Simulation summary

DFT-r2SCAN predicts that NaLaSiO₄ (Pnma) has an energy of formation of -3.16 eV/atom.

r2SCAN+U+rVV10 predicts that K2CuVCl6 (C2) has an energy of formation of -1.62 eV/atom.

DFT-r2SCAN predicts that SnSiO₃ (P2/c) has an energy of formation of -2.34 eV/atom.

DFT-r2SCAN predicts that intermetallic Sc₁₁Cu₄Zn₉ (Cmmm) has an energy of formation of -0.35 eV/atom.